Calculated properties

- Cu2SiSe3 (Cmc2_1, orthorhombic): HISS calculated minimum vertical band gap 2.323 eV, harmonic average of the effective mass of holes over crystal directions 0.636 m₀